Calculated properties

| Formula | Space group | Functional | Result |
|---|---|---|---|
| YScGeSiO7 | No. 1 | PBEsol | mean interatomic distance between yttrium and its 6 nearest neighbouring atoms 2.274 Å |
| YIn3O6 | No. 6 | r²SCAN | mean interatomic distance between yttrium and its 6 nearest neighbouring atoms 2.325 Å; mean interatomic distance between indium and its 6 nearest neighbouring atoms 2.238 Å |
| Sc3YAl2N6 | C2 | PBE | mean interatomic distance between yttrium and its 6 nearest neighbouring atoms 2.351 Å; mean interatomic distance between aluminum and its 6 nearest neighbouring atoms 2.202 Å |